Computed values

[r²SCAN] PdAu2O4 (P4/ncc), at 600 K: frequency below which heat is carried in 100 nm grains (50%) = 77 cm-1, frequency below which heat is carried in 100 nm grains (90%) = 168 cm-1